crystal; symmetry; case; functional; formation energy [eV per atom]
PtRh₃Al₄; Im3̄m; -; SCAN; -1.28
Sn₂S₃; P2₁/m; sheet, 1L nanosheet; BEEF-vdW; -0.36